Calculated properties

When La2BiO2 [Cmcm] (temperature: 300, bands: hse06) is calculated with derived from Boltzmann transport at a constant relaxation time (r²SCAN's bands fitted to HSE06's, with spin-orbit coupling), and from Boltzmann transport with scattering in proportion to the density of states (r²SCAN's bands fitted to HSE06's, with spin-orbit coupling), the Seebeck coefficient without doping at 300 K on which both models agree is 81 μV/K.